Relaxed structures from a DFT study of an O vacancy holding one H in amorphous In-Sn-Zn oxide (In:Sn:Zn = 1:1:1)

They can include metastable forms and reference structures, such as a clean host or a free molecule. Learned potentials proposed many of the starting structures, and made any amorphous part.

A periodic cell (HIn20O89Sn20Zn20, charge +1), relaxed in HSE06:
150
Lattice="12.4666 0 0 0 12.4666 0 0 0 12.4666" pbc="T T T"
In 11.924 2.087 0.01
Sn 5.593 3.053 0.015
In 2.686 8.139 0.006
O 12.23 10.866 0.014
Sn 10.233 11.148 0.235
Zn 0.919 5.494 0.336
O 7.204 9.476 0.252
Sn 11.001 7.43 0.668
Zn 1.32 11.753 0.725
O 5.695 12.066 0.688
O 4.053 2.046 0.898
O 11.459 5.468 0.861
O 8.621 5.979 0.871
O 5.283 4.799 1.022
O 0.66 7.692 1.011
Zn 7.639 7.774 1.032
O 8.515 11.797 1.099
Zn 2.171 2.51 1.178
In 8.712 1.439 1.279
O 10.417 2.601 1.337
O 6.697 2.173 1.506
O 0.806 1.088 1.556
O 1.724 4.367 1.719
Zn 3.488 5.433 1.71
Sn 6.786 10.711 1.822
Zn 6.94 5.295 1.933
O 2.004 10.256 1.911
O 10.555 10.243 1.99
In 10.122 4.488 2.065
O 3.11 7.405 2.149
H 11.483 10.064 2.176
Sn 5.275 0.938 2.307
O 6.447 7.081 2.512
Zn 4.79 8.135 2.614
O 4.974 10.022 2.598
O 3.514 0.272 2.823
Sn 1.416 8.354 2.754
O 8.222 4.308 2.903
O 7.794 9.359 2.931
Sn 3.302 10.884 3.38
O 6.465 12.086 3.379
O 8.796 1.342 3.457
O 11.75 4.043 3.498
Zn 9.5 9.993 3.537
In 0.696 1.075 3.696
Sn 1.214 4.651 3.655
O 0.623 6.622 3.681
O 12.28 9.118 3.738
O 5.358 2.42 3.753
O 3.256 4.93 3.815
O 11.534 12.268 3.837
O 1.979 2.693 3.941
In 7.529 2.85 4.145
O 2.564 9.157 4.224
In 7.114 7.926 4.343
O 1.712 11.868 4.559
O 4.967 7.904 4.714
Sn 10.012 0.6 4.83
Sn 3.803 3.044 4.785
Sn 11.606 7.495 4.803
O 9.811 8.378 4.775
Zn 0.049 10.788 4.78
Zn 4.159 6.167 5.027
O 9.245 11.218 5.007
O 9.41 3.366 5.237
O 4.313 10.904 5.29
Zn 6.383 11.208 5.254
O 11.806 1.871 5.49
Sn 11.287 3.915 5.464
O 10.649 5.86 5.474
O 0.771 4.569 5.732
O 7.181 6.432 5.818
O 4.676 4.498 5.861
Sn 3.688 8.991 5.89
O 7.238 9.362 5.92
O 7.001 2.93 6.137
O 3.529 1.718 6.246
Zn 9.013 6.109 6.448
O 0.278 7.659 6.379
In 9.359 9.632 6.427
In 2.762 12.168 6.386
O 3.159 7.058 6.49
O 11.814 10.348 6.542
O 9.242 0.993 6.63
O 2.246 10.036 6.846
Sn 8.832 2.927 7.137
Sn 6.25 4.633 7.065
O 6.497 11.772 7.221
In 1.132 5.877 7.327
O 10.8 3.509 7.513
In 6.85 7.957 7.52
O 1.102 0.334 7.602
O 9.021 7.778 7.642
In 12.281 1.917 7.678
O 8.177 4.773 7.669
O 4.78 9.001 7.664
Sn 0.697 9.153 7.679
Zn 8.165 12.442 7.943
Zn 4.077 2.175 8.037
O 5.632 6.319 8.048
O 9.37 10.821 8.084
In 11.355 11.393 8.312
O 3.796 11.947 8.271
O 5.477 3.37 8.404
Sn 3.736 6.974 8.461
Sn 5.414 10.779 8.528
O 11.965 6.1 8.613
O 1.782 7.671 8.557
O 2.73 5.197 8.67
O 0.661 3.413 8.798
O 11.499 9.045 8.823
O 8.313 2.154 8.924
O 10.994 0.8 9.007
In 10.38 7.342 9.2
O 6.949 9.305 9.22
O 0.673 10.796 9.3
O 2.866 1.863 9.531
In 2.095 12.296 9.472
In 11.402 4.397 9.652
Zn 6.638 2.744 9.773
Zn 8.573 10.296 9.838
O 9.625 5.6 10.024
O 8.186 12.211 10.028
Sn 2.116 3.753 10.17
Zn 0.814 6.94 10.226
O 4.371 7.469 10.241
Sn 9.525 1.339 10.399
O 5.445 11.022 10.493
O 10.761 2.889 10.853
O 0.753 5.111 10.889
O 1.533 8.619 10.924
In 12.212 9.579 10.873
O 5.51 1.622 11.029
O 3.911 3.87 11.13
O 11.407 7.563 11.113
In 5.906 8.867 11.112
O 10.007 10.051 11.091
O 6.632 4.205 11.157
Zn 6.773 0.142 11.399
Zn 3.539 1.455 11.388
In 8.177 5.547 11.375
In 4.839 5.755 11.398
O 6.635 6.949 11.643
O 2.621 12.159 11.586
O 8.112 1.763 11.757
O 1.386 2.554 11.767
O 10.581 0.498 11.979
Zn 4.199 11.141 12.103
O 2.979 6.107 12.338
O 4.349 9.278 12.435

A periodic cell (HIn20O89Sn20Zn20, charge +1), relaxed in r2SCAN:
150
Lattice="12.4666 0 0 0 12.4666 0 0 0 12.4666" pbc="T T T"
Sn 5.578 3.14 0.117
O 4.433 9.395 0.127
O 7.24 9.645 0.285
O 12.136 10.77 0.303
Sn 10.134 10.991 0.262
O 11.37 5.406 0.426
Zn 1.041 5.613 0.371
Sn 10.912 7.427 0.688
Zn 1.255 11.796 0.732
O 8.98 6.64 0.837
O 5.704 12.099 0.78
O 4.098 2.026 1.005
In 8.804 1.545 1.073
Zn 2.246 2.584 1.074
O 10.503 2.757 1.163
O 5.296 4.787 1.249
O 0.458 7.526 1.155
O 8.632 11.837 1.28
Zn 7.867 8.163 1.35
O 10.101 9.19 1.377
O 0.887 1.15 1.476
O 6.779 2.149 1.463
O 1.791 4.408 1.706
Zn 3.553 5.528 1.706
O 2.031 10.408 1.941
Sn 6.831 10.82 1.946
O 3.091 7.567 2.009
In 10.273 4.58 2.087
Zn 6.813 5.408 2.166
Sn 5.306 1.005 2.374
O 8.265 4.354 2.619
H 0.504 6.448 2.606
O 6.52 7.205 2.574
Zn 4.798 8.198 2.625
Sn 1.423 8.568 2.667
O 5.019 10.094 2.739
O 3.553 0.363 3.009
O 7.857 9.438 2.986
O 8.892 1.444 3.233
Zn 9.824 9.713 3.298
O 11.873 4.113 3.406
O 11.57 12.074 3.386
O 0.887 6.516 3.509
Sn 3.323 10.963 3.476
O 6.506 12.181 3.507
In 0.728 1.002 3.583
O 12.151 9.01 3.634
Sn 1.403 4.491 3.707
O 5.457 2.523 3.754
O 3.403 4.922 3.845
O 2.127 2.597 3.945
In 7.617 2.898 4.027
O 2.542 9.202 4.249
Sn 11.28 7.127 4.417
Sn 10.07 0.473 4.49
In 7.223 7.983 4.456
Zn 12.386 10.723 4.59
O 1.639 11.841 4.633
O 5.017 7.933 4.705
O 9.527 11.025 4.725
O 9.572 8.218 4.793
Sn 3.92 3.034 4.888
O 11.7 1.709 4.967
O 9.356 3.54 5.1
Zn 4.23 6.179 5.096
Sn 11.316 3.682 5.327
Zn 6.321 11.279 5.331
O 4.267 10.976 5.398
O 0.798 4.381 5.681
O 10.811 5.659 5.865
Sn 3.733 9.038 5.903
O 6.99 3.058 6.048
O 7.233 6.45 5.977
O 0.109 7.423 6.049
O 7.234 9.481 5.988
O 4.618 4.529 6.072
O 9.09 0.967 6.209
O 3.606 1.691 6.335
In 9.414 9.677 6.352
O 11.799 10.271 6.422
O 3.253 7.15 6.493
In 2.611 12.227 6.481
Zn 9.092 6.064 6.64
Sn 8.842 2.867 6.992
O 2.193 9.951 6.97
Sn 6.308 4.68 7.177
O 10.877 3.26 7.291
In 0.382 5.615 7.326
Sn 0.601 8.837 7.301
O 6.471 11.879 7.273
In 6.858 8.03 7.595
Zn 8.248 0.039 7.73
O 0.924 0.425 7.725
O 9.046 7.866 7.711
O 4.815 9.076 7.675
O 8.269 4.676 7.787
O 9.444 10.93 8.009
Zn 4.201 2.22 8.09
O 5.664 6.381 8.214
In 11.566 11.427 8.213
O 3.702 11.95 8.318
In 12.25 2.156 8.393
O 1.573 7.294 8.372
O 5.639 3.339 8.53
Sn 3.675 7.053 8.457
O 0.986 3.825 8.561
Sn 5.386 10.847 8.562
O 8.301 1.901 8.72
O 11.753 9.106 8.81
O 10.786 0.744 8.862
O 11.664 6.103 8.946
O 6.96 9.422 9.271
O 3.375 5.273 9.351
In 10.257 7.594 9.369
O 2.893 1.937 9.526
In 2.092 12.387 9.599
Zn 8.604 10.43 9.743
Zn 6.864 2.737 9.912
O 0.357 11.404 9.889
Sn 2.181 3.833 10.22
Zn 0.764 7.017 10.153
O 4.212 7.792 10.233
Sn 9.54 1.303 10.338
O 9.419 5.868 10.323
O 8.177 12.21 10.364
O 11.165 2.766 10.484
O 5.335 11.092 10.543
In 11.204 4.834 10.642
O 1.512 8.636 10.906
In 12.255 9.727 10.934
O 0.829 5.232 10.953
In 4.732 5.694 11.017
O 10.045 10.073 10.963
O 5.633 1.652 11.127
O 6.531 4.329 11.204
O 11.347 7.726 11.229
In 5.941 8.978 11.185
Zn 6.603 0.001 11.41
Zn 3.658 1.53 11.38
O 3.854 3.697 11.439
O 8.354 2.32 11.556
O 1.364 2.599 11.701
In 7.949 5.765 11.655
O 6.335 6.991 11.676
O 2.654 12.274 11.711
O 10.486 0.478 12.036
In 2.941 8.121 12.215
O 3.06 6.089 12.303
Zn 4.145 11.216 12.267
In 11.977 1.973 12.429

A periodic cell (HIn20O89Sn20Zn20, charge +1), relaxed in HSE06:
150
Lattice="12.4666 0 0 0 12.4666 0 0 0 12.4666" pbc="T T T"
Sn 5.58 3.142 0.125
O 4.406 9.415 0.056
O 7.202 9.635 0.289
O 12.148 10.788 0.251
Sn 10.159 10.997 0.263
O 11.327 5.415 0.449
Zn 1.026 5.636 0.398
Sn 10.888 7.433 0.691
Zn 1.266 11.794 0.735
O 8.954 6.674 0.811
O 5.722 12.113 0.766
O 4.106 2.033 1.007
In 8.798 1.53 1.088
Zn 2.243 2.582 1.082
O 10.489 2.746 1.184
O 0.416 7.512 1.194
O 5.302 4.778 1.262
O 8.638 11.825 1.255
Zn 7.835 8.167 1.364
O 10.127 9.207 1.384
O 0.877 1.149 1.49
O 6.777 2.153 1.467
O 1.795 4.414 1.719
Zn 3.55 5.524 1.692
Sn 6.82 10.82 1.928
O 3.082 7.58 1.988
O 2.016 10.405 1.96
In 10.281 4.564 2.112
Zn 6.812 5.402 2.189
Sn 5.311 1.003 2.365
O 8.276 4.36 2.645
H 0.496 6.454 2.641
O 6.514 7.201 2.6
Zn 4.781 8.2 2.661
Sn 1.423 8.562 2.672
O 5.004 10.098 2.701
O 3.568 0.345 2.982
O 7.84 9.447 2.983
O 8.882 1.42 3.251
Zn 9.802 9.717 3.309
O 11.885 4.111 3.414
O 11.575 12.084 3.421
O 0.918 6.511 3.523
Sn 3.326 10.959 3.469
O 6.496 12.169 3.481
In 0.726 1.004 3.594
Sn 1.407 4.494 3.716
O 12.182 9.006 3.656
O 5.462 2.5 3.764
O 3.4 4.909 3.867
O 2.125 2.602 3.955
In 7.63 2.892 4.032
O 2.57 9.198 4.234
Sn 11.266 7.123 4.407
Sn 10.075 0.478 4.509
In 7.217 7.995 4.464
Zn 12.402 10.721 4.603
O 1.659 11.857 4.637
O 5.013 7.941 4.718
O 9.538 11.036 4.743
O 9.574 8.23 4.81
Sn 3.927 3.036 4.876
O 11.698 1.721 4.958
O 9.376 3.518 5.096
Zn 4.23 6.176 5.115
Sn 11.323 3.686 5.326
Zn 6.314 11.282 5.331
O 4.263 10.972 5.386
O 0.791 4.386 5.687
O 10.808 5.65 5.867
Sn 3.728 9.044 5.908
O 7.018 3.067 6.04
O 7.228 6.463 5.968
O 7.24 9.477 5.991
O 4.647 4.513 6.058
O 0.075 7.421 6.067
O 9.118 0.972 6.234
O 3.606 1.711 6.329
In 9.405 9.682 6.357
O 11.821 10.277 6.444
O 3.265 7.16 6.503
In 2.622 12.244 6.474
Zn 9.085 6.082 6.624
Sn 8.858 2.875 6.988
O 2.183 9.923 6.954
Sn 6.323 4.68 7.165
O 10.889 3.247 7.28
In 0.351 5.615 7.32
Sn 0.596 8.826 7.308
O 6.483 11.876 7.277
In 6.846 8.033 7.593
O 0.943 0.454 7.721
O 9.028 7.868 7.726
O 4.831 9.101 7.654
Zn 8.253 0.055 7.764
O 8.273 4.681 7.761
O 9.467 10.934 8.001
Zn 4.185 2.271 8.087
O 5.653 6.379 8.179
In 11.575 11.436 8.198
O 3.694 11.93 8.3
In 12.264 2.162 8.376
O 1.569 7.267 8.359
O 5.662 3.35 8.516
Sn 3.664 7.017 8.45
Sn 5.387 10.851 8.543
O 0.976 3.825 8.588
O 8.348 1.942 8.731
O 11.739 9.04 8.803
O 10.852 0.741 8.925
O 11.664 6.065 8.965
O 6.956 9.417 9.27
O 3.369 5.252 9.359
In 10.258 7.547 9.35
O 2.886 1.947 9.528
In 2.102 12.391 9.581
Zn 8.612 10.43 9.732
O 0.439 11.282 9.782
Zn 6.878 2.756 9.915
Zn 0.751 6.992 10.137
Sn 2.162 3.831 10.245
O 4.192 7.78 10.199
Sn 9.558 1.308 10.349
O 9.413 5.844 10.325
O 8.182 12.232 10.289
O 11.14 2.781 10.53
O 5.358 11.113 10.51
In 11.196 4.831 10.678
In 12.234 9.706 10.909
O 0.816 5.223 10.986
In 4.721 5.684 11.013
O 1.46 8.579 10.956
O 10.046 10.105 10.969
O 5.635 1.677 11.128
O 6.541 4.336 11.234
O 11.288 7.728 11.236
In 5.93 8.987 11.164
Zn 6.625 0.031 11.376
Zn 3.662 1.546 11.371
O 3.847 3.7 11.446
O 8.341 2.258 11.576
In 7.935 5.805 11.635
O 6.312 6.996 11.624
O 1.347 2.6 11.715
O 2.656 12.287 11.684
O 10.498 0.479 12.04
In 2.948 8.116 12.194
Zn 4.171 11.248 12.232
O 3.071 6.095 12.297
In 11.965 1.979 12.451

A periodic cell (HIn20O89Sn20Zn20, charge +1), relaxed in r2SCAN:
150
Lattice="12.4666 0 0 0 12.4666 0 0 0 12.4666" pbc="T T T"
Sn 5.647 3.079 0.033
O 4.393 9.335 0.084
O 12.22 10.813 0.147
O 7.259 9.68 0.192
Sn 10.224 10.989 0.289
Zn 0.899 5.562 0.378
O 9.012 6.696 0.648
Sn 10.94 7.466 0.605
O 5.735 12.116 0.713
Zn 1.305 11.786 0.761
O 4.071 2.078 0.904
O 5.273 4.827 1.023
O 0.495 7.757 1
O 11.448 5.59 1.059
Zn 2.201 2.565 1.197
Zn 7.755 8.086 1.188
In 8.793 1.432 1.251
O 10.504 2.616 1.309
O 10.217 9.211 1.399
O 8.74 11.749 1.408
O 6.748 2.163 1.514
O 0.854 1.124 1.551
O 1.704 4.405 1.73
Zn 3.49 5.483 1.717
O 2.018 10.325 1.906
Sn 6.83 10.792 1.886
Zn 6.836 5.441 2.019
O 3.02 7.489 2.074
In 10.23 4.421 2.208
Sn 5.291 0.993 2.334
O 6.294 7.203 2.268
O 8.196 4.281 2.55
Zn 4.708 8.246 2.544
Sn 1.339 8.456 2.701
O 4.993 10.117 2.652
O 3.528 0.361 2.908
O 7.817 9.353 2.89
Zn 9.718 9.756 3.293
O 8.864 1.477 3.415
Sn 3.288 10.944 3.404
O 6.511 12.163 3.434
O 11.815 4.011 3.555
In 0.701 1.133 3.702
O 5.383 2.543 3.716
Sn 1.27 4.704 3.689
H 8.425 6.571 3.71
O 0.628 6.66 3.673
O 12.198 9.159 3.715
O 11.552 12.274 3.671
O 3.321 4.988 3.784
O 2.016 2.738 3.962
In 7.545 2.956 4.064
O 2.529 9.187 4.218
In 7.188 7.764 4.264
O 4.984 7.895 4.636
O 1.693 11.899 4.569
Sn 10.006 0.523 4.718
Zn 0.018 10.824 4.725
O 9.354 11.102 4.747
Sn 3.835 3.059 4.832
O 9.882 8.384 4.773
Sn 11.649 7.505 4.856
Zn 4.221 6.172 5.046
O 9.374 3.571 5.199
Zn 6.366 11.149 5.221
O 4.324 10.914 5.297
O 11.795 1.852 5.469
Sn 11.313 3.925 5.518
O 10.711 5.884 5.609
O 0.818 4.581 5.762
O 7.2 9.297 5.833
Sn 3.712 8.978 5.854
O 4.572 4.517 5.992
O 6.999 6.342 5.994
O 6.971 3.004 6.067
O 3.6 1.698 6.268
In 9.284 9.654 6.31
Zn 8.946 6.054 6.39
O 0.383 7.686 6.381
In 2.788 12.179 6.391
O 9.176 0.984 6.49
O 3.21 7.058 6.52
O 11.877 10.392 6.519
O 2.328 10.064 6.879
Sn 8.795 2.92 7.079
Sn 6.228 4.672 7.136
O 6.51 11.74 7.176
In 1.19 5.901 7.349
O 10.791 3.458 7.517
In 6.825 7.942 7.531
O 1.152 0.353 7.611
O 8.998 7.768 7.577
In 12.297 1.894 7.688
O 8.198 4.742 7.73
O 4.79 8.992 7.674
Sn 0.743 9.204 7.671
Zn 8.138 0.022 7.912
O 9.313 10.829 7.984
Zn 4.156 2.095 8.081
O 5.632 6.308 8.296
In 11.305 11.328 8.316
O 3.848 12.03 8.292
O 5.541 3.316 8.442
Sn 3.753 7.065 8.53
Sn 5.43 10.797 8.534
O 1.798 7.723 8.588
O 12.005 6.128 8.655
O 0.675 3.434 8.798
O 2.733 5.266 8.764
O 11.515 9.056 8.798
O 8.334 2.069 8.872
O 10.998 0.752 8.992
In 10.361 7.354 9.127
O 6.944 9.317 9.227
O 0.694 10.819 9.315
In 2.116 12.334 9.491
O 2.896 1.891 9.555
In 11.389 4.38 9.647
Zn 6.74 2.773 9.816
Zn 8.567 10.281 9.775
O 9.662 5.614 10.039
O 8.139 12.173 9.986
Sn 2.135 3.789 10.19
Zn 0.795 6.926 10.219
Sn 9.543 1.251 10.397
O 4.267 7.609 10.364
O 5.411 11.052 10.517
O 10.784 2.821 10.832
O 0.691 5.118 10.95
In 12.222 9.642 10.873
O 10.079 10.204 10.938
O 5.525 1.655 11.03
O 1.479 8.587 10.953
O 3.976 3.906 11.11
O 11.281 7.669 11.131
O 6.795 4.207 11.235
In 5.926 8.93 11.166
Zn 6.727 0.124 11.348
Zn 3.552 1.479 11.419
In 8.212 5.718 11.406
In 4.845 5.789 11.384
O 6.595 6.973 11.608
O 2.619 12.173 11.627
O 8.115 1.673 11.75
O 1.444 2.562 11.77
O 10.559 0.424 12.037
Zn 4.204 11.187 12.176
O 2.939 6.088 12.335
In 11.971 2.013 12.442
In 2.764 8.145 12.398

A periodic cell (HIn20O89Sn20Zn20, charge +1), relaxed in HSE06:
150
Lattice="12.4666 0 0 0 12.4666 0 0 0 12.4666" pbc="T T T"
Sn 5.618 3.083 0.002
O 4.369 9.349 0.017
O 12.203 10.834 0.127
O 7.218 9.668 0.182
Sn 10.215 10.989 0.273
Zn 0.856 5.59 0.417
O 8.979 6.724 0.608
Sn 10.902 7.467 0.607
O 5.741 12.123 0.699
Zn 1.276 11.806 0.792
O 4.062 2.083 0.898
O 5.265 4.813 1.004
O 0.449 7.749 1.031
O 11.391 5.606 1.101
In 8.762 1.429 1.189
Zn 2.181 2.559 1.246
Zn 7.661 8.049 1.165
O 10.464 2.612 1.304
O 10.23 9.223 1.394
O 8.728 11.748 1.371
O 6.735 2.176 1.461
O 0.81 1.136 1.621
O 1.702 4.432 1.742
Zn 3.484 5.494 1.711
O 1.992 10.345 1.929
Sn 6.803 10.778 1.861
Zn 6.81 5.407 2.02
O 2.992 7.522 2.057
Sn 5.309 0.994 2.31
In 10.25 4.386 2.261
O 6.243 7.162 2.292
O 8.212 4.314 2.603
Zn 4.677 8.243 2.601
O 4.961 10.119 2.617
Sn 1.325 8.477 2.701
O 3.564 0.355 2.899
O 7.762 9.323 2.858
Zn 9.663 9.652 3.275
O 8.778 1.449 3.363
Sn 3.283 10.957 3.403
O 6.503 12.14 3.402
O 11.859 4.01 3.569
O 5.41 2.528 3.709
Sn 1.303 4.728 3.701
H 8.444 6.633 3.696
O 0.648 6.678 3.685
In 0.676 1.195 3.802
O 3.342 5.007 3.779
O 12.223 9.167 3.755
O 11.511 12.346 3.834
O 2.068 2.763 3.934
In 7.563 2.976 4.067
O 2.551 9.193 4.204
In 7.158 7.744 4.261
O 1.703 11.932 4.572
Sn 9.812 0.412 4.651
O 4.974 7.897 4.662
O 9.227 11.016 4.708
Sn 3.865 3.051 4.816
O 9.925 8.372 4.803
Zn 0.039 10.84 4.764
Sn 11.685 7.498 4.874
Zn 4.213 6.165 5.075
O 9.47 3.473 5.169
Zn 6.356 11.123 5.21
O 4.318 10.909 5.291
Sn 11.383 3.925 5.543
O 12.058 1.987 5.575
O 10.73 5.868 5.588
O 0.859 4.664 5.756
O 7.199 9.255 5.837
Sn 3.698 8.984 5.857
O 4.623 4.493 5.964
O 7.021 6.324 5.987
O 7.034 3.008 6.053
O 3.611 1.713 6.266
In 9.265 9.613 6.32
Zn 8.975 6.071 6.395
O 0.368 7.698 6.421
In 2.801 12.188 6.399
O 9.213 0.962 6.452
O 3.204 7.067 6.529
O 11.898 10.401 6.551
O 2.313 10.061 6.858
Sn 8.854 2.914 7.054
Sn 6.269 4.663 7.117
O 6.523 11.713 7.169
In 1.196 5.933 7.366
O 10.81 3.463 7.531
In 6.82 7.924 7.524
O 1.203 0.35 7.648
O 8.998 7.758 7.604
In 12.357 1.898 7.706
O 8.232 4.725 7.696
O 4.79 8.993 7.658
Sn 0.751 9.217 7.697
Zn 8.146 0.021 7.9
O 9.326 10.819 7.958
Zn 4.133 2.166 8.086
O 5.627 6.301 8.246
In 11.306 11.322 8.322
O 3.847 11.98 8.289
O 5.582 3.321 8.42
Sn 3.756 7.049 8.52
Sn 5.434 10.778 8.514
O 1.816 7.743 8.599
O 12.018 6.12 8.68
O 8.364 2.055 8.828
O 0.671 3.43 8.847
O 2.714 5.277 8.782
O 11.521 9.047 8.812
O 11.013 0.745 8.972
In 10.38 7.346 9.138
O 6.937 9.303 9.212
O 0.697 10.806 9.319
In 2.14 12.313 9.494
O 2.886 1.904 9.563
In 11.383 4.373 9.654
Zn 6.774 2.778 9.808
Zn 8.565 10.285 9.752
O 9.66 5.618 10.042
O 8.164 12.18 9.962
Sn 2.114 3.791 10.228
Zn 0.808 6.913 10.224
O 4.287 7.589 10.332
Sn 9.564 1.247 10.37
O 5.435 11.055 10.484
O 10.794 2.808 10.828
In 12.215 9.636 10.878
O 10.072 10.206 10.936
O 5.516 1.668 11.014
O 0.688 5.117 10.985
O 1.451 8.566 10.989
O 3.964 3.923 11.107
O 11.256 7.68 11.148
In 5.912 8.927 11.14
O 6.798 4.21 11.236
Zn 6.724 0.135 11.305
Zn 3.53 1.488 11.425
In 8.198 5.729 11.388
In 4.832 5.799 11.392
O 6.579 6.973 11.604
O 2.612 12.177 11.617
O 8.122 1.678 11.692
O 1.425 2.558 11.806
O 10.547 0.429 12.03
Zn 4.215 11.204 12.145
O 2.954 6.112 12.337
In 2.761 8.152 12.406
In 11.951 2.01 12.462
